Calculated properties

Crystal  Symmetry  Case  Theory  Remark  Result
CuNi4Co  P4/mmm  -  DFT (PBEsol)  -  net magnetic moment μ 0.61 μB per atom
SnHf2Pb3O9  P3m1  V_Hf⁰ defect (site 1 of 2), 30-atom cell  PBEsol+SOC  doubtful: the moment doesn't fit the electron count, so bands are partly filled on this k-mesh  total magnetic moment per cell 2.875 μ_B; maximum atom-resolved spin moment 0.817 μ_B; maximum absolute site-resolved orbital moment m_orb 0.004 μ_B
keatite (SiO2)  P43212  V_O⁰ defect (site 3 of 3), 36-atom cell, O-rich  MACE-MPA-0 (machine-learned potential)  -  E_f 5.86 eV
RhAsP  P21/c  (001) surface, 11.0 Å film  hybrid DFT (HSE06)  -  E_vac − EF 4.99 eV
ZrPd7As2  I4/mmm  (100) surface, 4.0 Å film  r2SCAN+D3(BJ)-ATM  -  specific surface energy 1.58 J/m2
AlMo  Fd-3m  Zn_Al defect, 1 in 16  r2SCAN+SOC  -  substitution energy E_sub 0.86 eV
NbHf2TiO8  Cmmm  Li_i⁰ defect, 24-atom cell  DFT (r2SCAN)  doubtful  total magnetic moment per cell 3 μ_B; maximum atom-resolved spin moment 0.557 μ_B
Pd2HfMg  P63/mmc  Pd_Mg⁰ defect, 32-atom cell  HSE03  -  N(E) within ~0.4 eV of EF 0.470 states/eV per atom
CoMgAs  Pnma  (110) surface, 6.7 Å film  PBEsol+DMFT  -  maximum dynamically screened moment of a d shell in the paramagnetic state 0.871 μ_B; largest equal-time local magnetic moment of any d shell 1.474 μ_B; mass enhancement m*/m 1.970
FeAl6Si2  P-62m  -  DFT (r2SCAN)  -  N(E) within ~0.2 eV of EF 0.300 states/eV per atom
CaBa5  P-62m  -  hybrid DFT (HSE06)  doubtful: it includes the strain energy of another functional's geometry  E_form 0.03 eV atom⁻¹
Ru2MoHf3  P4/mmm  (110) surface, 6.8 Å film  r2SCAN+SOC  doubtful: it includes the strain energy of another functional's geometry  specific surface energy 2.55 J/m2
AlPt2Co  P4/mmm  Pb_Al defect, 1 in 8  DFT (PBEsol)  -  substitution energy E_sub 2.83 eV
Pd6La2B  P-3m1  (0001) surface, 15.9 Å film  GAM  doubtful: it includes the strain energy of another functional's geometry  specific surface energy 0.75 J/m2
SnSc4Se3  Cmmm  -  DFT (r2SCAN)  -  average volume per atom 21.7 Å3/atom
Pt6AuIn  P4/mmm  neutral Pt-on-Au antisite, 32-atom cell, from the pure elements  PET-OMat-S (machine-learned potential)  -  E_f -0.23 eV
Pt2RuSc3  P4/mmm  (110) surface, 9.3 Å film  DFT (r2SCAN)  -  E_vac − EF 3.90 eV
TaMoS3Te  Imm2  neutral Mo-on-Te antisite, 24-atom cell  r2SCAN+rVV10  doubtful: the cell, or its vacuum, may be too small for this result  maximum host-atom displacement Δr_max 0.947 Å
V4FeGe3  I4/mcm  -  DFT (PBEsol)  -  average volume per atom 13.1 Å3/atom
AuTi3C  Pm-3m  -  hybrid DFT (HSE06)  -  N(E) within ~0.4 eV of EF 0.320 states/eV per atom
IrMo2ReTa4  Pmmm  -  DFT (PBEsol)  -  E_form -0.37 eV atom⁻¹
Sc4PN3  Pm-3m  -  DFT (r2SCAN)  -  bulk modulus K 160 GPa
CuNi2Ru  P4/mmm  -  DFT (r2SCAN)  -  E_form 0.10 eV atom⁻¹
Sn4Cu6Ag5Ni  Pm  Ag_Cu⁰ defect (next to 2 Ag, 4 Cu, 2 Ni and 4 Sn), 32-atom cell, from the pure elements  DFT (r2SCAN)  doubtful: it includes the strain energy of another functional's geometry  E_f 0.34 eV